DFT results

crystal  symmetry  method  result
Ba2GeO4  P21/m  DFT (r2SCAN)  electrons per atom (filled shells, O 2p) 5.2; band centre from the valence band top (filled shells, O 2p) -1.30 eV
monoclinic LiAcP4O12  C2/c, No. 15  DFT (r2SCAN)  electrons per atom (filled shells, Ac 6d) 1.0; band centre from the valence band top (filled shells, Ac 6d) -3.04 eV; electrons per atom (filled shells, Ac 5f) 0.4; band centre from the valence band top (filled shells, Ac 5f) -2.14 eV; electrons per atom (filled shells, P 3p) 1.1; band centre from the valence band top (filled shells, P 3p) -5.29 eV
monoclinic Pt3GaSi2  P2_1/m, No. 11  DFT (r2SCAN)  electrons per atom (filled shells, Pt 5d) 9.0; band centre from the Fermi level (filled shells, Pt 5d) -4.31 eV; electrons per atom (filled shells, Ga 4s) 1.2; band centre from the Fermi level (filled shells, Ga 4s) -7.02 eV; electrons per atom (filled shells, Ga 4p) 2.1; band centre from the Fermi level (filled shells, Ga 4p) -4.41 eV
tetragonal Cu9GaAl2  P4/mmm, No. 123  DFT (r2SCAN)  electrons per atom (filled shells, Al 3p) 2.7; band centre from the Fermi level (filled shells, Al 3p) -4.14 eV
cubic Nb6PtSn  Pm-3, No. 200  DFT (r2SCAN)  electrons per atom (filled shells, Sn 5p) 2.8; band centre from the Fermi level (filled shells, Sn 5p) -3.63 eV
CrTiTe4  P2/m  r2SCAN+rVV10  electrons per atom (filled shells, Cr 3d) 4.9; band centre from the Fermi level (filled shells, Cr 3d) -1.88 eV; electrons per atom (filled shells, Ti 3d) 2.8; band centre from the Fermi level (filled shells, Ti 3d) -2.11 eV; electrons per atom (filled shells, Te 5s) 1.8; band centre from the Fermi level (filled shells, Te 5s) -10.85 eV
hexagonal BaCu2Au3  P6/mmm, No. 191  DFT (r2SCAN)  electrons per atom (filled shells, Ba 5p) 6.0; band centre from the Fermi level (filled shells, Ba 5p) -13.89 eV; electrons per atom (filled shells, Cu 3d) 9.8; band centre from the Fermi level (filled shells, Cu 3d) -2.65 eV; electrons per atom (filled shells, Au 5d) 9.8; band centre from the Fermi level (filled shells, Au 5d) -4.76 eV
monoclinic Gd5O4(SeO3)2Cl3  C2/m, No. 12  DFT (r2SCAN)  electrons per atom (filled shells, Cl 3p) 5.5; band centre from the valence band top (filled shells, Cl 3p) -1.45 eV; electrons per atom (filled shells, O 2p) 4.8; band centre from the valence band top (filled shells, O 2p) -2.49 eV
orthorhombic Sc12Co5In  Immm, No. 71  DFT (r2SCAN)  electrons per atom (filled shells, Sc 3d) 1.9; band centre from the Fermi level (filled shells, Sc 3d) -1.39 eV; electrons per atom (filled shells, Co 3d) 8.0; band centre from the Fermi level (filled shells, Co 3d) -1.87 eV; electrons per atom (filled shells, In 5s) 1.3; band centre from the Fermi level (filled shells, In 5s) -5.75 eV
orthorhombic Au2ZnIn2  Pmmn, No. 59  DFT (r2SCAN)  electrons per atom (filled shells, Au 5d) 9.6; band centre from the Fermi level (filled shells, Au 5d) -5.24 eV; electrons per atom (filled shells, Zn 3d) 10; band centre from the Fermi level (filled shells, Zn 3d) -7.72 eV; electrons per atom (filled shells, In 5s) 1.3; band centre from the Fermi level (filled shells, In 5s) -5.89 eV
FeON  I4/mmm  DFT (r2SCAN)  electrons per atom (filled shells, Fe 3d) 6.0; band centre from the valence band top (filled shells, Fe 3d) -4.05 eV; electrons per atom (filled shells, O 2p) 5.2; band centre from the valence band top (filled shells, O 2p) -4.78 eV; electrons per atom (filled shells, N 2p) 3.2; band centre from the valence band top (filled shells, N 2p) -7.20 eV
tetragonal TiNb3  P4/mmm, No. 123  DFT (r2SCAN)  electrons per atom (filled shells, Ti 3d) 2.8; band centre from the Fermi level (filled shells, Ti 3d) -1.18 eV; electrons per atom (filled shells, Nb 4d) 4.3; band centre from the Fermi level (filled shells, Nb 4d) -1.68 eV